| compound | symmetry | system | functional | result |
|---|---|---|---|---|
| SrNb₂O₄ | Pbcm, No. 57 | holes | HSE06 with spin–orbit coupling | Seebeck coefficient S at T = 900 K and doping concentration 1e+18 cm⁻³ 586 μV K⁻¹; Seebeck coefficient S at T = 900 K and doping concentration 1e+19 cm⁻³ 389 μV K⁻¹; Seebeck coefficient S at T = 900 K and doping concentration 1e+20 cm⁻³ 202 μV K⁻¹; Seebeck coefficient S at T = 900 K and doping concentration 1e+21 cm⁻³ 79 μV K⁻¹ |
| Sr2GeO4 | Pna21 | at 300 K | r2SCAN | cutoff frequency for 50% of the phonon heat transport 43 cm^-1; cutoff frequency for 90% of the phonon heat transport 115 cm^-1 |